Computed values

Calculations on C13H17F2N5O2Pt (space group P-1) with BEEF-vdW (remark: doubtful: it includes the strain energy of another functional's geometry) yield an enthalpy of formation of -0.26 eV atom⁻¹.
With PET-OMat-S (machine-learned potential), we obtain for In₂Cu₉Ge (space group I4/mmm) (67% unlike-species pairs, I4/mmm ordering) a bulk modulus B_0 of 111 GPa.